DFT results

huntite-type YAl3(BO3)4, (11-23) slab, O-terminated, with 2 O beneath and, on the other side, terminated by 3 O, with B beneath by r2SCAN meta-GGA → average surface formation energy 1.29 J m-2, occupied surface-state energy relative to the VBM 1.22 eV, surface LUMO depth below the bulk conduction band minimum 0.76 eV, average of the principal surface stresses (mean of both faces, tension positive) 1.7 N/m